Computed values

As measured, TiO2 (anatase, I41/amd) has an electron mass of 1 m_e (single crystal).
Q: What does PBEsol give for TiO2-B?
A: The mean electron effective mass is 2.00 m_e.

Task: estimate the rev-vdW-DF2 result for Li2SiO3 (space group Cmc21, No. 36) (-3.6% isotropic strain within the (001) plane).
Answer: mean electron effective mass 0.55 m_e

Q: What does LDA give for ZrSn3S8 (space group P-3m1)?
A: The mean electron effective mass is 0.51 m_e.

Q: What does PBEsol give for PbSc2ZrO6 (space group R32, No. 155)?
A: The mean electron effective mass is 0.74 m_e.

Task: estimate the PBEsol result for BaSrHfSnO6 (space group P42/mmc, No. 131) (-1.5% isotropic strain within the (001) plane).
Answer: mean electron effective mass 0.36 m_e

Q: What does PBE give for Al7P3As4 (space group C2) (+2% biaxial strain in the (001) plane)?
A: The mean electron effective mass is 0.34 m_e.

Q: What does vdW-DF-cx give for WMoS2Se2 (space group Pm) (+3% biaxial strain in the (001) plane, other dimensions held)?
A: The mean electron effective mass is 0.43 m_e.

Q: What does GLLB-SC give for GeSi2 (space group I-4m2) (+1% uniaxial strain along [001])?
A: The mean electron effective mass is 0.28 m_e.